Simulation summary

An O atom (in a molecule with no bond to the surface; bonded to H and C; donating an H bond to O) of intact adsorbed acetylacetone (enol) on amorphous SiO2 bearing 4.1 OH groups per square nanometer (at a coverage of 0.69/nm²) was studied in r2SCAN ΔSCF on r2SCAN+rVV10 geometries (remark: its lab check passed, but had no case like this; one small patch, and a learned potential made the glass; the surface is metastable, as it has a lower form), where its BE(O 1s) relative to E_vac of the surface prior to adsorption (single-line experimental calibration) equals 538.79 eV, its binding energy offset of the oxygen 1s photoemission peak from the substrate's own peak equals 0.59 eV, its initial-state term of ΔE_B(O 1s) relative to the substrate line equals 0.72 eV and its core-hole screening contribution to the O 1s BE shift relative to the substrate signal equals -0.13 eV.